- TlPdF3 in Pm-3m: PBEsol+DMFT largest lasting moment of a d shell in the paramagnet 1.821 μB, largest instantaneous moment of a d shell 1.866 μB
- LaMnRuP2 in F222: PBEsol+DMFT largest lasting moment of a d shell in the paramagnet 0.341 μB, largest instantaneous moment of a d shell 1.923 μB, mass enhancement of the quasiparticles 1.248
- Ti₃S in P6₃22, no. 182, using the Zr₃S cell parameters: PBEsol+DMFT largest lasting moment of a d shell in the paramagnet 0.247 μB, largest instantaneous moment of a d shell 1.722 μB, mass enhancement of the quasiparticles 1.357
- Hf₃VS₄Te₄ in P3m1, no. 156, strained +1.2% in shear between [112̄0] and [0001]: PBEsol+DMFT largest lasting moment of a d shell in the paramagnet 1.243 μB, largest instantaneous moment of a d shell 2.213 μB, mass enhancement of the quasiparticles 2.077
- Al₄CoRh₂ in P4/mmm, no. 123: PBEsol+DMFT largest lasting moment of a d shell in the paramagnet 0.272 μB, largest instantaneous moment of a d shell 1.382 μB, mass enhancement of the quasiparticles 1.241
- Sn₃InNi₂ in P4̄m2, no. 115: PBEsol+DMFT largest lasting moment of a d shell in the paramagnet 0.045 μB, largest instantaneous moment of a d shell 0.949 μB, mass enhancement of the quasiparticles 1.118
- Mn₄SiC₂As in P6̄m2, no. 187: PBEsol+DMFT (remark: not the ground state) largest lasting moment of a d shell in the paramagnet 1.212 μB, largest instantaneous moment of a d shell 2.198 μB, mass enhancement of the quasiparticles 2.814
- Ti₆O in P3̄1m, no. 162: PBEsol+DMFT largest lasting moment of a d shell in the paramagnet 0.111 μB, largest instantaneous moment of a d shell 1.648 μB, mass enhancement of the quasiparticles 1.251
- ordered Zr₀.₅Ti₀.₅Co in Fm3̄m, no. 225, (111) in-plane biaxial strain of -0.8%: PBEsol+DMFT largest lasting moment of a d shell in the paramagnet 0.533 μB, largest instantaneous moment of a d shell 1.621 μB, mass enhancement of the quasiparticles 1.770
- PdCoS₂ in P6̄m2, no. 187: PBEsol+DMFT largest lasting moment of a d shell in the paramagnet 0.331 μB, largest instantaneous moment of a d shell 1.499 μB, mass enhancement of the quasiparticles 1.380
- MnGa6 in Cmcm: PBEsol+DMFT largest lasting moment of a d shell in the paramagnet 0.351 μB, largest instantaneous moment of a d shell 2.017 μB, mass enhancement of the quasiparticles 1.273
- cobalt diselenide in C2/m, no. 12: PBEsol+DMFT largest lasting moment of a d shell in the paramagnet 0.226 μB, largest instantaneous moment of a d shell 1.397 μB, mass enhancement of the quasiparticles 1.354
- Ga₂Au₃Ni₃ in Pmmm, no. 47: PBEsol+DMFT largest lasting moment of a d shell in the paramagnet 0.082 μB, largest instantaneous moment of a d shell 0.983 μB, mass enhancement of the quasiparticles 1.360
- Ni₃MgLi₂H₉ in P3̄m1, no. 164: PBEsol+DMFT largest lasting moment of a d shell in the paramagnet 0.048 μB, largest instantaneous moment of a d shell 0.934 μB, mass enhancement of the quasiparticles 1.162
- V₂MgP₂O₁₀ in C2/m, no. 12, -1% uniaxial deformation along [010]: PBEsol+DMFT largest lasting moment of a d shell in the paramagnet 1.033 μB, largest instantaneous moment of a d shell 1.588 μB
- V2Fe2PtNi3 in I4mm, on the lattice of Mn2Fe2PtNi3: PBEsol+DMFT largest lasting moment of a d shell in the paramagnet 2.089 μB, largest instantaneous moment of a d shell 2.499 μB
- TiZr₄ScSi₄ in P4/m, no. 83: PBEsol+DMFT largest lasting moment of a d shell in the paramagnet 0.372 μB, largest instantaneous moment of a d shell 1.650 μB, mass enhancement of the quasiparticles 1.076
- Co₂FeTe₄ in C2/m, no. 12: PBEsol+DMFT largest lasting moment of a d shell in the paramagnet 0.679 μB, largest instantaneous moment of a d shell 1.756 μB, mass enhancement of the quasiparticles 1.636
- NiPd₄Ru₄ in I4/mmm, no. 139: PBEsol+DMFT largest lasting moment of a d shell in the paramagnet 0.284 μB, largest instantaneous moment of a d shell 1.617 μB, mass enhancement of the quasiparticles 1.392
- Ba2Nb5O9 in P4/mmm, +2% biaxial strain in the (001) plane: PBEsol+DMFT largest lasting moment of a d shell in the paramagnet 0.175 μB, largest instantaneous moment of a d shell 1.555 μB, mass enhancement of the quasiparticles 1.176
- FeTe₃ in P2₁/m, no. 11: PBEsol+DMFT largest lasting moment of a d shell in the paramagnet 0.660 μB, largest instantaneous moment of a d shell 1.821 μB, mass enhancement of the quasiparticles 1.495
- Co₉B₂Ge₄ in I4̄2m, no. 121, +4.5% uniaxial deformation along [001]: PBEsol+DMFT largest lasting moment of a d shell in the paramagnet 0.301 μB, largest instantaneous moment of a d shell 1.431 μB, mass enhancement of the quasiparticles 1.591
- Fe₆ZrP₄ in P6̄m2, no. 187: PBEsol+DMFT largest lasting moment of a d shell in the paramagnet 0.270 μB, largest instantaneous moment of a d shell 1.694 μB, mass enhancement of the quasiparticles 1.401
- antiperovskite tetracobalt nitride: PBEsol+DMFT largest lasting moment of a d shell in the paramagnet 1.728 μB, largest instantaneous moment of a d shell 1.916 μB
- Pb₂AlCo₂ in P3̄m1, no. 164: PBEsol+DMFT largest lasting moment of a d shell in the paramagnet 0.280 μB, largest instantaneous moment of a d shell 1.397 μB, mass enhancement of the quasiparticles 1.473
- NiHf₄Sb in P4/mcc, no. 124: PBEsol+DMFT largest lasting moment of a d shell in the paramagnet 0.060 μB, largest instantaneous moment of a d shell 1.075 μB, mass enhancement of the quasiparticles 1.034
- GaFeV₂N in P4/mmm, no. 123: PBEsol+DMFT largest lasting moment of a d shell in the paramagnet 1.210 μB, largest instantaneous moment of a d shell 2.054 μB, mass enhancement of the quasiparticles 2.290
- CoCuNdP₂ in I4̄m2, no. 119: PBEsol+DMFT largest lasting moment of a d shell in the paramagnet 0.183 μB, largest instantaneous moment of a d shell 1.359 μB, mass enhancement of the quasiparticles 1.243
- Fe2Co5Ni3 in C2/m: PBEsol+DMFT largest lasting moment of a d shell in the paramagnet 1.935 μB, largest instantaneous moment of a d shell 2.432 μB
- Sn₃PdPt₂LaCa₂ in Amm2, no. 38: PBEsol+DMFT largest lasting moment of a d shell in the paramagnet 0.013 μB, largest instantaneous moment of a d shell 0.706 μB, mass enhancement of the quasiparticles 1.002
- FeGe2F6 in P-1: PBEsol+DMFT largest lasting moment of a d shell in the paramagnet 3.914 μB, largest instantaneous moment of a d shell 3.925 μB
- Pb₂Ir₃Co₃Ca₄ in R3̄m, no. 166, (0001) in-plane biaxial strain of +3%: PBEsol+DMFT largest lasting moment of a d shell in the paramagnet 1.267 μB, largest instantaneous moment of a d shell 1.710 μB, mass enhancement of the quasiparticles 4.343